Relaxed structures from a DFT study of interstitial O near the interface of orthorhombic Hf0.5Zr0.5O2(100) on amorphous SiO2

They can include metastable forms and reference structures, such as a clean host or a free molecule. Learned potentials proposed many of the starting structures, and made any amorphous part.

A periodic cell (Hf25O175Si37Zr25), relaxed in r2SCAN:
262
Lattice="11.3069 0 0 0.0483 11.343 0 0 0 25.8547" pbc="T T T"
O 11.156 10.285 0.018
O 6.713 1.07 0.141
O 2.838 6.016 0.145
O 4.897 7.674 0.22
O 9.293 1.878 0.267
O 0.31 6.778 0.293
O 7.235 8.847 0.256
O 4.869 4.128 0.374
O 2.417 10.934 0.356
Zr 2.407 1.847 0.942
Zr 9.095 4.117 0.917
Hf 1.065 4.975 0.926
Hf 3.528 9.325 1.066
Zr 11.285 8.612 1.156
Hf 5.899 2.785 1.33
Zr 4.626 5.85 1.268
Zr 6.825 10.705 1.263
Hf 10.455 0.619 1.423
Hf 8.22 7.404 1.382
O 8.79 10.746 1.724
O 4.245 1.601 1.754
O 10.9 3.685 1.803
O 6.576 6.212 1.833
O 1.84 8.45 1.877
O 0.931 1.1 2.445
O 7.679 3.328 2.399
O 2.019 3.426 2.42
O 5.316 10.093 2.395
O 9.91 7.935 2.533
O 8.886 5.618 2.557
O 6.478 1.034 2.725
O 3.211 5.598 2.652
O 4.144 7.936 2.654
O 11.034 10.243 2.668
O 0.697 6.122 2.91
O 5.285 4.032 2.98
O 7.484 8.678 2.955
O 3.006 10.731 2.993
O 9.781 1.628 3.095
Zr 4.597 0.521 3.602
Zr 0.261 2.868 3.601
Zr 7.054 5.129 3.627
Zr 2.414 7.337 3.61
Zr 9.268 9.708 3.704
Hf 5.646 8.602 3.947
Hf 7.945 1.829 4.001
Hf 3.432 4.093 4.003
Hf 10.302 6.315 3.99
Hf 1.253 10.898 3.964
O 3.492 2.001 4.428
O 5.818 6.543 4.447
O 10.329 4.255 4.489
O 1.248 8.814 4.485
O 8.088 11.114 4.499
O 0.509 1.3 5.016
O 7.3 3.575 5.042
O 9.577 8.109 5.036
O 5.065 10.354 5.015
O 2.759 5.829 5.113
O 1.683 3.572 5.21
O 8.468 5.85 5.19
O 6.184 1.315 5.315
O 3.946 8.098 5.254
O 10.719 10.401 5.259
O 9.166 2.03 5.741
O 4.69 4.267 5.697
O 0.192 6.539 5.688
O 6.963 8.829 5.654
O 2.482 11.101 5.69
Zr 2.32 1.822 6.267
Zr 9.121 4.104 6.279
Zr 4.581 6.364 6.273
Zr 0.085 8.652 6.258
Zr 6.859 10.909 6.27
Hf 10.374 0.657 6.597
Hf 5.874 2.902 6.647
Hf 1.376 5.156 6.642
Hf 8.132 7.449 6.568
Hf 3.655 9.702 6.598
O 10.97 3.98 7.134
O 6.444 6.253 7.091
O 1.934 8.586 7.116
O 8.691 10.853 7.141
O 4.152 1.759 7.156
O 0.84 1.156 7.587
O 9.9 7.985 7.623
O 5.411 10.259 7.647
O 7.643 3.457 7.712
O 3.161 5.678 7.686
O 8.812 5.71 7.798
O 11.046 10.251 7.829
O 2.019 3.416 7.919
O 4.284 8.004 7.854
O 6.54 1.187 7.96
O 0.769 6.3 8.309
O 7.522 8.591 8.309
O 9.78 1.768 8.414
O 5.259 3.977 8.41
O 3.07 10.849 8.356
Zr 0.216 2.893 8.928
Zr 6.972 5.254 8.893
Zr 2.513 7.463 8.877
Zr 9.218 9.783 8.874
Zr 4.756 0.678 8.95
Hf 1.233 10.86 9.144
Hf 10.223 6.476 9.152
Hf 7.938 1.942 9.336
Hf 3.447 4.074 9.339
Hf 5.698 8.756 9.27
O 1.229 8.818 9.644
O 5.728 6.651 9.679
O 10.346 4.39 9.774
O 8.243 11.292 9.919
O 3.542 2.005 9.957
O 0.657 1.245 10.112
O 9.627 8.202 10.211
O 2.771 5.859 10.25
O 8.424 6.024 10.326
O 5.145 10.514 10.252
O 7.331 3.734 10.418
O 10.722 10.424 10.388
O 3.906 8.243 10.532
O 6.198 1.515 10.637
O 1.633 3.584 10.615
O 7.001 9.018 10.914
O 0.09 6.611 10.95
O 9.193 2.2 11.138
O 4.689 4.323 11.057
O 2.299 10.882 11.135
Zr 9.119 4.264 11.406
Zr 4.504 6.447 11.435
Zr 2.229 1.592 11.514
Zr 0.163 8.701 11.454
Hf 10.062 0.438 11.72
Zr 6.751 11.037 11.665
Hf 1.272 5.319 11.838
Hf 8.23 7.651 11.77
Hf 5.961 3.146 12.158
O 6.449 6.383 12.185
O 1.859 8.285 12.3
Hf 3.394 9.549 12.328
O 10.928 4.011 12.483
O 0.346 1.513 12.62
O 9.102 5.92 12.616
O 8.485 11.139 12.567
O 3.05 5.87 12.83
O 9.885 8.275 12.845
O 3.529 1.086 12.981
O 10.989 10.393 13.027
O 4.668 7.819 13.14
O 5.201 10.469 13.108
O 6.14 1.355 13.158
O 1.953 3.331 13.279
O 7.472 3.984 13.337
Si 0.343 2.916 13.405
O 7.336 8.311 13.513
O 4.599 3.514 13.625
Si 6.14 7.279 13.572
O 0.832 5.915 13.747
Si 4.844 0.587 13.804
O 9.113 5.861 14.033
Si 10.332 9.293 14.049
O 2.71 9.922 14.183
Si 2.304 6.19 14.313
Si 3.208 3.58 14.405
Si 7.692 5.133 14.512
O 6.38 6.11 14.698
O 11.074 2.71 14.848
O 0.313 8.719 14.829
O 2.907 4.959 15.183
O 2.568 7.507 15.187
Si 1.879 8.982 15.19
O 9.186 9.503 15.176
O 4.81 0.742 15.432
O 2.928 2.431 15.512
O 0.319 0.257 15.94
O 8.255 4.897 16.009
Si 11.083 1.758 16.152
Si 4.149 1.885 16.415
O 9.521 1.617 16.534
O 9.438 7.257 16.611
O 5.132 3.176 16.658
Si 9.191 8.867 16.684
O 1.772 9.588 16.716
O 10.726 4.88 17.048
Si 9.321 5.685 16.975
Si 0.495 10.492 17.149
O 0.603 2.587 17.268
O 10.442 9.619 17.408
O 7.783 9.119 17.5
O 7.519 2.894 17.55
O 3.668 1.413 17.9
Si 8.792 2.023 17.911
Si 6.1 3.514 17.919
Si 11.117 3.71 18.123
O 6.238 5.077 18.337
O 0.625 0.055 18.49
O 8.818 5.505 18.492
O 8.33 0.677 18.648
O 9.84 2.919 18.77
Si 7.086 8.861 18.966
O 5.55 2.672 19.181
Si 7.427 5.758 19.241
O 5.466 8.972 19.206
O 0.71 4.257 19.318
Si 4.212 1.8 19.4
O 7.362 7.344 19.396
O 1.226 6.834 19.649
O 0.724 9.367 19.933
O 7.749 9.896 20.022
Si 0.325 10.91 19.995
Si 8.552 11.29 20.068
O 4.609 0.444 20.158
O 3.27 2.63 20.446
Si 1.149 5.38 20.358
O 3.122 8.526 20.438
O 10.089 11.015 20.38
Si 1.556 8.156 20.527
Si 4.712 8.676 20.631
O 7.509 5.073 20.687
O 2.627 5.092 20.916
O 1.069 0.422 21.096
O 7.973 0.954 21.195
O 5.071 4.358 21.238
Si 3.556 3.903 21.447
O 5.283 7.353 21.379
Si 4.661 0.065 21.737
O 0.168 5.464 21.651
O 5.022 9.838 21.718
Si 6.532 4.572 21.862
O 0.973 7.923 22.028
O 3.27 0.361 22.446
Si 7.224 1.588 22.446
O 7.12 3.187 22.409
O 5.767 0.914 22.548
Si 1.698 0.636 22.556
Si 0.402 6.601 22.795
O 3.36 3.698 23.048
O 6.402 5.685 23.032
Si 5.446 6.993 22.953
O 1.403 2.125 23.125
O 4.02 6.745 23.645
O 10.35 6.753 23.649
O 1.176 10.923 23.656
O 8.104 1.302 23.784
O 1.566 6.235 23.839
O 6.169 8.206 23.767
Si 2.493 2.851 24.126
Si 2.762 6.973 24.665
O 3.302 1.741 24.958
Si 10.16 6.444 25.245
O 2.584 8.497 25.175
Si 1.109 11.111 25.244
Si 7.922 1.883 25.26
Si 5.853 8.691 25.257
O 1.846 3.586 25.472
O 10.663 4.795 25.494
O 7.433 3.394 25.595
O 5.182 10.119 25.624
O 0.573 1.239 25.767
O 8.617 5.901 25.798
O 9.661 7.995 25.83

A periodic cell (Hf25O175Si37Zr25), relaxed in HSE06:
262
Lattice="11.3069 0 0 0.0483 11.343 0 0 0 25.8547" pbc="T T T"
O 9.68 7.973 0.022
O 11.209 10.239 0.046
O 6.743 1.055 0.174
O 2.872 6.005 0.158
O 4.942 7.649 0.246
O 9.312 1.88 0.298
O 0.338 6.77 0.323
O 7.258 8.841 0.272
O 4.895 4.13 0.405
O 2.451 10.928 0.404
Zr 2.407 1.821 0.967
Zr 9.112 4.111 0.955
Hf 1.089 4.966 0.962
Hf 3.553 9.305 1.102
Zr 11.29 8.581 1.202
Zr 4.636 5.836 1.297
Zr 6.83 10.687 1.291
Hf 10.46 0.584 1.437
Hf 5.903 2.773 1.359
Hf 8.218 7.384 1.406
O 4.237 1.604 1.795
O 10.907 3.7 1.845
O 8.788 10.73 1.75
O 6.578 6.194 1.874
O 1.848 8.448 1.906
O 7.679 3.312 2.426
O 2.006 3.388 2.45
O 5.322 10.073 2.422
O 0.925 1.072 2.461
O 8.875 5.596 2.588
O 9.902 7.913 2.562
O 6.47 1.009 2.74
O 3.19 5.568 2.651
O 4.144 7.901 2.673
O 11.023 10.213 2.69
O 0.696 6.132 2.935
O 5.283 4.031 2.999
O 7.484 8.669 2.97
O 3.016 10.72 3.027
O 9.787 1.615 3.098
Zr 4.597 0.496 3.624
Zr 0.245 2.83 3.617
Zr 7.046 5.099 3.649
Zr 2.41 7.306 3.622
Zr 9.26 9.674 3.724
Hf 7.945 1.796 4.012
Hf 3.417 4.059 4.013
Hf 10.293 6.282 4.015
Hf 5.646 8.571 3.97
Hf 1.254 10.857 3.981
O 3.504 1.972 4.467
O 10.338 4.228 4.516
O 5.825 6.515 4.478
O 1.255 8.777 4.512
O 8.098 11.087 4.524
O 0.507 1.258 5.021
O 7.291 3.538 5.045
O 5.059 10.322 5.03
O 2.746 5.794 5.116
O 9.564 8.072 5.055
O 1.673 3.528 5.227
O 8.467 5.802 5.221
O 6.176 1.27 5.319
O 3.945 8.056 5.27
O 10.715 10.35 5.264
O 9.172 2.007 5.734
O 4.68 4.246 5.701
O 0.184 6.517 5.706
O 6.963 8.804 5.666
O 2.477 11.072 5.707
Zr 2.295 1.777 6.28
Zr 9.097 4.057 6.29
Zr 4.564 6.319 6.279
Zr 0.065 8.607 6.269
Zr 6.847 10.869 6.28
Hf 10.36 0.607 6.596
Hf 5.842 2.855 6.647
Hf 1.345 5.114 6.648
Hf 8.109 7.404 6.59
Hf 3.64 9.657 6.61
O 6.41 6.225 7.11
O 1.909 8.56 7.138
O 4.116 1.734 7.199
O 10.933 3.97 7.157
O 8.669 10.821 7.169
O 0.82 1.103 7.582
O 9.882 7.931 7.636
O 5.393 10.216 7.645
O 7.612 3.408 7.686
O 3.128 5.639 7.687
O 8.749 5.671 7.847
O 11.02 10.194 7.821
O 6.511 1.13 7.942
O 1.966 3.369 7.927
O 4.255 7.96 7.869
O 0.742 6.263 8.327
O 7.511 8.56 8.309
O 9.774 1.738 8.369
O 5.227 3.954 8.39
O 3.061 10.811 8.371
Zr 4.742 0.61 8.947
Zr 0.159 2.863 8.941
Zr 6.918 5.189 8.901
Zr 2.482 7.423 8.878
Zr 9.213 9.711 8.876
Hf 1.21 10.796 9.141
Hf 10.198 6.395 9.175
Hf 7.948 1.884 9.302
Hf 3.393 4.05 9.319
Hf 5.696 8.684 9.277
O 5.72 6.607 9.694
O 1.196 8.749 9.661
O 10.321 4.35 9.79
O 8.303 11.243 9.957
O 0.65 1.198 10.091
O 3.595 1.976 10.057
O 2.706 5.829 10.242
O 9.575 8.132 10.235
O 5.156 10.437 10.236
O 7.291 3.641 10.339
O 8.401 5.928 10.422
O 10.711 10.36 10.363
O 3.878 8.19 10.546
O 6.194 1.378 10.552
O 1.607 3.53 10.605
O 7.019 8.926 10.926
O 9.235 2.191 11.023
O 4.648 4.355 10.973
O 11.294 6.54 11.007
O 2.259 10.834 11.112
Zr 4.454 6.414 11.445
Zr 0.095 8.645 11.449
Zr 2.163 1.532 11.509
Zr 9.031 4.239 11.476
Hf 9.97 0.399 11.656
Zr 6.719 10.914 11.684
Hf 1.226 5.258 11.83
Hf 8.206 7.519 11.837
Hf 5.766 2.931 11.912
O 6.356 6.38 12.205
O 1.784 8.238 12.294
Hf 3.32 9.495 12.327
O 10.858 3.985 12.481
O 0.246 1.475 12.614
O 8.425 11.162 12.583
O 7.484 3.514 12.828
O 2.989 5.834 12.804
O 9.867 8.123 12.903
O 10.903 10.289 12.945
O 3.417 0.953 12.986
O 6.017 1.23 13.059
O 8.681 5.718 13.054
O 5.134 10.366 13.096
O 1.891 3.267 13.246
O 4.593 7.76 13.191
Si 0.277 2.879 13.393
O 4.512 3.405 13.47
O 7.271 8.347 13.479
Si 6.092 7.293 13.587
Si 4.76 0.488 13.778
O 0.797 5.828 13.76
Si 10.298 9.233 14.033
O 7.574 3.705 14.231
O 2.672 9.853 14.187
Si 3.183 3.517 14.335
Si 2.269 6.129 14.303
Si 7.898 5.34 14.433
O 6.517 6.19 14.726
O 0.277 8.712 14.836
O 11.063 2.758 14.866
O 2.929 4.899 15.124
O 2.497 7.437 15.201
Si 1.843 8.926 15.196
O 9.177 9.539 15.16
O 4.791 0.695 15.4
O 2.93 2.394 15.472
O 8.824 5.4 15.719
O 0.499 0.409 15.979
Si 11.139 1.854 16.198
Si 4.174 1.877 16.361
O 5.15 3.179 16.542
O 9.6 1.617 16.616
Si 9.252 9.094 16.731
O 1.758 9.569 16.703
O 9.735 7.557 16.848
Si 9.581 5.974 17.014
O 10.944 5.14 17.234
Si 0.613 10.617 17.153
O 0.621 2.728 17.298
O 7.591 3.123 17.345
O 10.438 9.977 17.39
O 7.8 9.265 17.481
Si 6.123 3.614 17.764
O 3.739 1.449 17.869
Si 8.783 2.2 17.874
Si 11.177 3.844 18.191
O 6.213 5.187 18.173
O 8.778 5.633 18.353
O 0.899 0.062 18.531
O 8.155 0.969 18.691
O 9.823 3.108 18.728
Si 7.083 8.985 18.938
O 5.616 2.789 19.057
Si 7.389 5.864 19.1
O 5.467 9.105 19.216
Si 4.301 1.895 19.341
O 7.318 7.446 19.312
O 0.761 4.257 19.443
O 1.297 6.871 19.706
Si 8.5 0.102 20.004
O 0.598 9.367 19.984
O 7.79 10.023 19.959
Si 0.364 10.95 19.972
O 4.737 0.576 20.14
O 10.116 11.233 20.114
O 3.333 2.704 20.377
Si 1.209 5.424 20.429
O 3.091 8.7 20.441
O 7.467 5.143 20.53
Si 1.547 8.226 20.559
Si 4.693 8.809 20.633
O 2.681 5.133 20.99
O 1.032 0.384 21.171
O 8.064 0.965 21.272
O 5.112 4.345 21.279
O 5.224 7.47 21.378
Si 3.593 3.91 21.463
Si 4.712 0.198 21.717
O 0.206 5.522 21.697
O 5.044 9.964 21.713
Si 6.597 4.641 21.784
O 1.006 7.975 22.072
O 7.261 3.287 22.335
O 3.3 0.487 22.387
Si 7.285 1.686 22.449
O 5.801 1.065 22.533
Si 1.721 0.642 22.589
Si 0.439 6.653 22.839
O 6.483 5.79 22.919
Si 5.464 7.051 22.926
O 3.36 3.647 23.049
O 1.381 2.111 23.177
O 4.08 6.723 23.669
O 10.387 6.77 23.696
O 1.285 10.898 23.697
O 8.113 1.383 23.809
O 6.165 8.254 23.772
O 1.611 6.278 23.863
Si 2.493 2.834 24.152
Si 2.824 6.973 24.689
O 3.296 1.725 24.989
O 2.66 8.492 25.205
Si 7.936 1.893 25.303
Si 10.186 6.434 25.285
Si 5.873 8.684 25.281
Si 1.155 11.081 25.279
O 1.86 3.569 25.507
O 10.68 4.792 25.539
O 7.444 3.393 25.653
O 5.207 10.106 25.674
O 0.587 1.2 25.792
O 8.641 5.885 25.834

A periodic cell (Hf25O175Si37Zr25), relaxed in HSE06:
262
Lattice="11.3069 0 0 0.0483 11.343 0 0 0 25.8547" pbc="T T T"
O 9.692 7.977 0.024
O 11.212 10.244 0.053
O 6.751 1.06 0.181
O 2.883 6.001 0.161
O 4.954 7.649 0.245
O 9.321 1.885 0.295
O 0.35 6.776 0.322
O 7.27 8.844 0.268
O 4.905 4.134 0.408
O 2.458 10.925 0.393
Zr 2.415 1.826 0.967
Zr 9.121 4.117 0.96
Hf 1.099 4.972 0.965
Hf 3.563 9.302 1.087
Zr 11.3 8.585 1.207
Zr 4.649 5.838 1.302
Zr 6.84 10.688 1.291
Hf 10.468 0.593 1.442
Hf 5.915 2.78 1.365
Hf 8.23 7.391 1.409
O 4.246 1.612 1.791
O 10.917 3.708 1.849
O 8.797 10.74 1.754
O 6.591 6.202 1.877
O 1.862 8.455 1.902
O 7.69 3.321 2.431
O 5.327 10.082 2.417
O 0.936 1.082 2.462
O 2.018 3.398 2.451
O 8.888 5.606 2.593
O 9.911 7.923 2.567
O 6.478 1.017 2.748
O 3.202 5.579 2.655
O 4.156 7.911 2.673
O 11.034 10.223 2.694
O 0.709 6.146 2.936
O 5.296 4.044 3.001
O 7.494 8.685 2.967
O 3.024 10.735 3.027
O 9.799 1.625 3.102
Zr 4.601 0.504 3.622
Zr 0.259 2.842 3.621
Zr 2.424 7.319 3.624
Zr 7.061 5.112 3.656
Zr 9.273 9.687 3.728
Hf 7.956 1.808 4.019
Hf 3.433 4.073 4.018
Hf 10.309 6.294 4.021
Hf 5.657 8.584 3.97
Hf 1.264 10.873 3.985
O 3.522 1.988 4.468
O 10.354 4.242 4.519
O 5.843 6.532 4.48
O 1.27 8.792 4.514
O 8.114 11.1 4.53
O 0.522 1.274 5.024
O 5.075 10.338 5.03
O 7.306 3.554 5.052
O 2.764 5.809 5.12
O 9.581 8.087 5.059
O 1.692 3.543 5.233
O 8.484 5.817 5.226
O 6.202 1.287 5.338
O 3.961 8.073 5.273
O 10.729 10.366 5.269
O 9.189 2.026 5.735
O 4.698 4.262 5.707
O 0.203 6.532 5.711
O 6.98 8.821 5.666
O 2.495 11.09 5.708
Zr 2.316 1.794 6.284
Zr 9.119 4.073 6.296
Zr 4.58 6.337 6.286
Zr 0.084 8.624 6.272
Zr 6.862 10.883 6.286
Hf 10.373 0.628 6.601
Hf 8.125 7.422 6.593
Hf 3.658 9.677 6.614
Hf 5.862 2.876 6.657
Hf 1.372 5.131 6.659
O 6.428 6.246 7.116
O 1.929 8.582 7.144
O 4.136 1.753 7.196
O 10.958 3.986 7.156
O 8.681 10.845 7.177
O 0.837 1.126 7.583
O 9.897 7.958 7.639
O 7.63 3.433 7.698
O 3.151 5.664 7.693
O 5.41 10.238 7.651
O 8.775 5.693 7.848
O 11.034 10.216 7.822
O 1.994 3.395 7.945
O 4.278 7.981 7.873
O 6.521 1.159 7.976
O 0.768 6.289 8.328
O 7.525 8.582 8.314
O 9.784 1.765 8.368
O 5.25 3.971 8.406
O 3.08 10.83 8.371
Zr 0.183 2.873 8.938
Zr 6.942 5.218 8.91
Zr 2.508 7.436 8.881
Zr 9.225 9.742 8.88
Zr 4.749 0.641 8.958
Hf 1.228 10.812 9.142
Hf 10.223 6.432 9.17
Hf 7.951 1.927 9.326
Hf 5.71 8.714 9.286
Hf 3.438 4.036 9.361
O 5.742 6.632 9.711
O 1.206 8.76 9.659
O 10.368 4.383 9.78
O 3.567 1.971 10.024
O 8.318 11.28 9.974
O 0.668 1.216 10.088
O 9.597 8.163 10.237
O 5.183 10.48 10.244
O 2.744 5.829 10.255
O 7.337 3.709 10.363
O 8.432 5.973 10.412
O 10.724 10.381 10.359
O 3.895 8.21 10.544
O 6.223 1.464 10.635
O 1.632 3.542 10.635
O 7.038 8.961 10.928
O 9.277 2.224 11
O 4.717 4.336 11.026
O 11.313 6.553 11.012
O 2.256 10.841 11.102
Zr 9.101 4.27 11.446
Zr 4.464 6.421 11.448
Zr 0.113 8.664 11.446
Zr 2.171 1.546 11.513
Hf 9.968 0.416 11.648
Zr 6.723 10.968 11.701
Hf 1.246 5.271 11.844
Hf 8.216 7.551 11.821
Hf 5.93 3.03 12.101
O 6.361 6.392 12.232
O 1.801 8.251 12.293
Hf 3.323 9.525 12.336
O 10.887 4.005 12.49
O 0.243 1.478 12.601
O 8.429 11.205 12.599
O 3.013 5.836 12.829
O 7.897 3.181 12.926
O 9.874 8.12 12.902
O 10.905 10.292 12.933
O 3.382 0.898 13.001
O 8.654 5.699 13.024
O 5.997 1.257 13.113
O 5.153 10.381 13.104
O 4.591 7.8 13.175
O 1.87 3.258 13.277
Si 0.26 2.87 13.4
O 4.454 3.36 13.491
O 7.281 8.382 13.469
Si 6.087 7.354 13.582
Si 4.736 0.488 13.796
O 0.809 5.844 13.768
O 7.078 3.884 13.891
Si 10.306 9.239 14.025
O 2.683 9.849 14.204
Si 2.279 6.125 14.321
Si 3.145 3.495 14.37
Si 7.793 5.353 14.354
O 6.496 6.271 14.754
O 0.283 8.714 14.831
O 11.017 2.71 14.86
O 9.181 9.564 15.143
O 2.911 4.885 15.152
O 2.51 7.434 15.216
Si 1.849 8.919 15.203
O 4.751 0.674 15.42
O 2.876 2.369 15.501
O 8.735 5.199 15.628
O 0.417 0.346 15.981
Si 11.083 1.804 16.193
Si 4.122 1.847 16.381
O 5.097 3.153 16.548
O 9.541 1.585 16.614
O 9.612 7.454 16.659
Si 9.22 9.026 16.685
O 1.755 9.551 16.713
Si 9.488 5.874 16.894
O 10.866 5.073 17.15
Si 0.569 10.557 17.157
O 0.569 2.678 17.294
O 7.536 3.083 17.346
O 10.431 9.835 17.401
O 7.783 9.213 17.459
Si 6.072 3.585 17.767
O 3.698 1.417 17.89
Si 8.735 2.17 17.878
Si 11.124 3.819 18.158
O 6.152 5.161 18.163
O 8.705 5.596 18.259
O 0.84 0.031 18.521
O 8.122 0.94 18.706
O 9.775 3.091 18.72
Si 7.071 8.948 18.922
O 5.579 2.764 19.064
Si 7.35 5.83 19.065
O 5.459 9.084 19.21
O 7.299 7.409 19.299
Si 4.27 1.865 19.357
O 0.707 4.282 19.394
O 1.28 6.873 19.698
O 7.789 9.977 19.942
Si 8.475 0.066 20.011
O 0.59 9.362 20.013
Si 0.34 10.94 19.98
O 10.092 11.216 20.128
O 4.723 0.552 20.154
O 3.307 2.675 20.395
Si 1.181 5.419 20.404
O 3.09 8.688 20.434
O 7.453 5.1 20.489
Si 1.547 8.217 20.564
Si 4.69 8.793 20.631
O 2.653 5.107 20.953
O 1.014 0.396 21.163
O 8.023 0.908 21.286
O 5.088 4.343 21.264
O 5.222 7.454 21.375
Si 3.571 3.901 21.456
Si 4.697 0.175 21.731
O 0.198 5.514 21.689
O 5.042 9.944 21.717
Si 6.583 4.62 21.755
O 1.024 7.955 22.079
O 7.238 3.26 22.303
O 3.28 0.455 22.391
Si 7.261 1.663 22.454
Si 1.703 0.638 22.586
O 5.776 1.046 22.556
Si 0.447 6.635 22.839
O 6.493 5.771 22.89
Si 5.474 7.032 22.921
O 3.345 3.655 23.044
O 1.377 2.11 23.175
O 4.093 6.701 23.669
O 10.398 6.764 23.698
O 1.26 10.899 23.695
O 8.105 1.389 23.809
O 6.18 8.231 23.77
O 1.621 6.255 23.86
Si 2.488 2.834 24.151
Si 2.834 6.959 24.684
O 3.296 1.727 24.983
O 2.674 8.481 25.192
Si 7.942 1.898 25.306
Si 10.197 6.437 25.288
Si 5.887 8.68 25.275
Si 1.155 11.083 25.28
O 1.862 3.57 25.508
O 10.689 4.796 25.544
O 7.452 3.398 25.658
O 5.219 10.103 25.662
O 0.594 1.204 25.795
O 8.651 5.89 25.838
